Calculated properties

When a 2D sheet of BiSeBr is calculated with r²SCAN (remark: doubtful), the electron affinity is 4.55 eV.

We ran r²SCAN on the (110) face of marshite (CuI) (12.6 Å thick layer) and found that its electron affinity is 2.83 eV. As measured, CuI (F-43m) has an electron affinity of 3 eV.